## substitutional Bi on Ge or Si sites at the Ge/Si(001) interface, 0.84×10¹⁴ per cm²
r2SCAN results
segregation energy from bulk Si: 0.03 eV
segregation energy from bulk Ge: -0.09 eV

## Sb-doped TiSi(010)/Si(110) interface (Sb on Si site), 1.59×10¹⁴ per cm²
r2SCAN results
remark: the contact is strongly strained; an idealized interface; this method failed its lab check
segregation energy from bulk Si: -1.40 eV
bulk-to-interface segregation energy ΔE_seg (TiSi bulk reference): -2.34 eV
transfer energy from bulk Si to bulk TiSi: 0.94 eV

## C54-TiSi2(010)//Si(001) interface, C on Si site, 1.35×10¹⁴ per cm²
r2SCAN results
remark: another sort of site lies lower; the contact is strongly strained; an idealized interface; this method failed its lab check
segregation energy from bulk Si: -1.01 eV
dopant segregation energy, C54 TiSi2 bulk to interface: -2.82 eV
dopant redistribution energy from Si bulk into C54-TiSi2 bulk: 1.82 eV

## In in place of Al or Ga at the interface of Al0.25Ga0.75As on GaAs(001), 0.78×10¹⁴ per cm²
r2SCAN results
bulk-to-interface segregation energy ΔE_seg (GaAs bulk reference): -0.03 eV
bulk-to-interface segregation energy ΔE_seg (Al0.25Ga0.75As bulk reference): 0.00 eV
band offset shift (Al0.25Ga0.75As − GaAs): 0.00 eV

## interstitial sodium at the interface of Si0.5Ge0.5 grown on (110)-oriented silicon, 0.6×10¹⁴ per cm²
r2SCAN results
remark: the alloy is an ordered stand-in
segregation energy from bulk Si: -0.31 eV
bulk-to-interface segregation energy ΔE_seg (Si0.5Ge0.5 bulk reference): 0.02 eV

## interstitial F at the PtSi(110)/Si(111) interface, 1.3×10¹⁴ per cm²
r2SCAN results
remark: another sort of site lies lower; a nearly equal site gives another shift; an idealized interface; this method failed its lab check
segregation energy from bulk Si: -1.72 eV
bulk-to-interface segregation energy ΔE_seg (PtSi bulk reference): -2.68 eV
transfer energy from bulk Si to bulk PtSi: 0.96 eV
ΔΦBn (doped − undoped): 0.02 eV

## C in place of As at the interface of Au(001) on GaAs(001), 1.56×10¹⁴ per cm²
r2SCAN results
remark: an idealized interface; this method failed its lab check on Si and Ge
bulk-to-interface segregation energy ΔE_seg (GaAs bulk reference): -0.51 eV
ΔΦBn (doped − undoped): 0.12 eV

## interstitial hydrogen segregated at the NiSi2(001)/Si(001) interface, 0.84×10¹⁴ per cm²
r2SCAN results
remark: another sort of site lies lower; an idealized interface; this method failed its lab check
segregation energy from bulk Si: -1.37 eV
bulk-to-interface segregation energy ΔE_seg (NiSi2 bulk reference): -1.52 eV
ΔΦBn (doped − undoped): -0.02 eV

## C54-TiSi2(010)//Si(001) interface, In on Si site, 0.67×10¹⁴ per cm²
r2SCAN results
remark: the contact is strongly strained; the reference site may not be converged; an idealized interface; this method failed its lab check
segregation energy from bulk Si: -1.56 eV
dopant segregation energy, C54 TiSi2 bulk to interface: -1.41 eV

## In-doped NiGe(212)/Ge(001) interface (In on Ge site), 1.55×10¹⁴ per cm²
HSE06 results
remark: the contact is strongly strained; an idealized interface; the same calculation in r2SCAN failed its lab check
segregation energy from bulk Ge: -1.07 eV
bulk-to-interface segregation energy ΔE_seg (NiGe bulk reference): -0.47 eV
transfer energy from bulk Ge to bulk NiGe: -0.61 eV

## interstitial H at the TiGe2(010)/Ge(001) interface, 1.24×10¹⁴ per cm²
HSE06 results
remark: another sort of site lies lower; the contact is strongly strained; an idealized interface; the same calculation in r2SCAN failed its lab check
segregation energy from bulk Ge: -1.71 eV
bulk-to-interface segregation energy ΔE_seg (TiGe2 bulk reference): -0.41 eV
transfer energy from bulk Ge to bulk TiGe2: -1.30 eV

## Cl as an interstitial at the interface of C54-TiSi2(010) on Si(001), 0.67×10¹⁴ per cm²
r2SCAN results
remark: another sort of site lies lower; the contact is strongly strained; an idealized interface; this method failed its lab check
segregation energy from bulk Si: -2.06 eV
dopant segregation energy, C54 TiSi2 bulk to interface: -2.87 eV

## zinc substituted for germanium or silicon at the interface of Si0.75Ge0.25 grown on Si(001), 0.84×10¹⁴ per cm²
r2SCAN results
remark: the alloy is an ordered stand-in
segregation energy from bulk Si: -0.25 eV
bulk-to-interface segregation energy ΔE_seg (Si0.75Ge0.25 bulk reference): 0.05 eV

## C54-TiSi2(010)//Si(001) interface, P on Si site, 1.35×10¹⁴ per cm²
HSE06 results
remark: a nearly equal site gives another shift; the contact is strongly strained; the reference site may not be converged; an idealized interface; the same calculation in r2SCAN failed its lab check
segregation energy from bulk Si: -1.03 eV
dopant segregation energy, C54 TiSi2 bulk to interface: -0.16 eV
dopant redistribution energy from Si bulk into C54-TiSi2 bulk: -0.87 eV

## Ga_Si at the Ti3SiC2(0001)/4H-SiC(0001) interface, 3.05×10¹⁴ per cm²
HSE06 results
remark: the reference site may not be converged; a lone dopant may differ; an idealized interface; the same calculation in r2SCAN failed its lab check on Si and Ge
ΔE_seg from 4H-SiC: -1.30 eV
bulk-to-interface segregation energy ΔE_seg (Ti3SiC2 bulk reference): 1.34 eV
ΔE_part (4H-SiC → Ti3SiC2): -2.64 eV

## Al-doped NiSi(100)/Si(111) interface (Al on Si site), 0.65×10¹⁴ per cm²
r2SCAN results
remark: the contact is strongly strained; the reference site may not be converged; an idealized interface; this method failed its lab check
segregation energy from bulk Si: -1.47 eV
bulk-to-interface segregation energy ΔE_seg (NiSi bulk reference): -0.41 eV